DFT results

Crystal; Case; Functional; Remark; Result
one Ag interstitial in carbon-doped oxide (SiCOH) with one in four bridges being CH2; charge 0, mean over cells' lowest sites; DFT (r2SCAN); the glass is a bond-switching model; "Bader partial charge of silver 0.07 e; total spin moment M_tot 1 μ_B"
single Ag impurity atom in amorphous BN with sp² bonding; charge +1, mean over cells; DFT (r2SCAN); the glass is a bond-switching model; "Bader atomic charge of Ag at the migration starting point 0.58 e; M_tot (initial state of migration) 0.0 μ_B; distance from Ag to its nearest atom at the start of migration 2.18 Å; lattice strain energy of the amorphous network before the migration jump -1.88 eV"